Calculations on Ti$_{4}$MoWSe$_{2}$Te$_{10}$ (Cm) with optB88-vdW (remark: doubtful: it includes the strain energy of another functional's geometry) yield an energy of mixing from Ti2MoSeTe5 and Ti2WSeTe5 in the Cm structure of -0.289 meV/atom.